Crystal & System & Method & Remark & log10 of the reaction rate per free site (s⁻¹) from the gas at 1 Torr and 25 °C & log10 of the reaction rate per free site (s⁻¹) from the gas at 1 Torr and 250 °C & log10 of the reaction rate per free site (s⁻¹) from the gas at 1 Torr and 600 °C & log10 of the kinetic constant in s⁻¹ for the adsorbed molecule passing over the barrier at 25 °C & log10 of the kinetic constant in s⁻¹ for the adsorbed molecule passing over the barrier at 250 °C \\
\hline
Si(111), with one H on each top Si atom & etch step (*Si)3SiF + HF(g) → (*Si)2SiF2 + *SiH (HF breaking the Si-Si back bond), 1.15 nm² cell & transition-state theory on ωB97M-V//r²SCAN+rVV10 with a CCSD(T) cluster correction & r2SCAN+rVV10 missed its lab check on barriers & -27.7 & -14.5 & -7.4 & -22.2 & -7.6 \\